| Formula | Symmetry | Case | Theory | Result |
|---|---|---|---|---|
| cubic LuPt | Pm-3m, #221 | - | r2SCAN | K_0 137 GPa |
| tetragonal CaRhP | I41md, #109 | - | r2SCAN | E_f -1.12 eV/atom |
| Ca2CuZn2P3 | P63/mmc | - | HSE06 | calculated band gap 0.95 eV |
| triclinic Sr2(SeO3)(SeO4) | P-1, #2 | - | r2SCANh | E_f -1.93 eV/atom |
| rhombohedral TlBiHf2O6 | R3, #146 | - | r2SCAN | magnetic moment 0.00 μB/atom |
| orthorhombic CuBeI3 | C2221, #20 | - | r2SCAN+rVV10 | E_f -0.45 eV/atom |
| tetragonal MnRuRhAs | P4/nmm, #129 | - | r2SCAN | maximum local moment m_max 3.82 μB; net magnetization 1.04 T; Fermi-level spin polarization magnitude 76 %; ferromagnetic stabilization energy relative to the lowest competing magnetic order 48 meV per magnetic atom |
| MgMnVSe3 | P3m1 | - | r2SCAN+rVV10 | mean atomic volume 19.5 Å3/atom |
| trigonal Cr3Fe5Ge3 | P3m1, #156 | - | PBE | maximum local moment m_max 1.72 μB; net magnetization 0.10 T; Fermi-level spin polarization magnitude 16 % |
| NaCuHf2Se5 | Cmcm | - | HSE06 | calculated direct gap E_g^dir 1.31 eV; calculated density 6.42 g/cm^3; decomposition energy ΔE_d (compound minus competing phases) -2 meV per atom |
| Tl3MnFeS4 | C2 | - | r2SCAN | magnetic moment 0.00 μB/atom |
| trigonal CaCu2Se2 | P-3m1, #164 | - | r2SCANh | magnetic moment 0.00 μB/atom |
| Ni2Al | P2/m | - | the RPA on formation and cohesion (on PBEsol's orbitals) | RPA formation energy -0.46 eV/atom |
| tetragonal Ra2SrWO6 | I4/m, #87 | - | PBEsol | calculated band gap 2.85 eV |
| Fe5Co3 | Im-3m | - | r2SCAN | maximum local moment m_max 2.96 μB; net magnetization 2.43 T; Fermi-level spin polarization magnitude 9 %; ferromagnetic stabilization energy relative to the lowest competing magnetic order 219 meV per magnetic atom |
| double perovskite Ba2InUO6 | - | - | r2SCAN+U | maximum local moment m_max 0.88 μB; net magnetization 0.00 T; ferromagnetic stabilization energy relative to the lowest competing magnetic order -1 meV per magnetic atom |
| rhombohedral ScNbOS2 | R-3m, #166 | - | r2SCAN | E_f -2.28 eV/atom |
| HgAuSI | Pbcm | - | r2SCAN+rVV10 | mean atomic volume 30.6 Å3/atom |
| CoF4 | P21/c | - | r2SCAN+U | calculated density 3.66 g/cm^3; decomposition energy ΔE_d (compound minus competing phases) 14 meV per atom |
| monoclinic TaSiTeI7 | C2/m, #12 | - | r2SCAN+D4 | magnetic moment 0.00 μB/atom |
| rhombohedral MgAl2TiO6 | R3, #146 | - | HSE06 | calculated band gap 5.30 eV |
| monoclinic Cs2TlSrBr5 | P21, #4 | - | r2SCAN | calculated band gap 4.25 eV |
| orthorhombic RaMnO2 | Cmcm, #63 | double counting: following, kelvin: 600 | PBEsol+DMFT at 600 K | proportion of states on the magnetic ions at that gap's poorer edge 0.0 % |
| K3Pt4In2 | C2/c | - | r2SCAN | E_f -0.33 eV/atom |